MACE-MPA-0 (machine-learned potential) gives V2CoNi3Sn2 (space group Pn-3m) (remark: doubtful: the cell and its end members may not have kept one structure) a mixing energy relative to VCo$_2$Sn and VNi$_2$Sn in the Fm$\bar{3}$m structure of 8.056 meV atom⁻¹.